| Compound | Space group | System | Theory | E_surf [J/m2] |
|---|---|---|---|---|
| Ag2MgCdI6 | R3 | (10-17) surface | r2SCAN | 0.07 |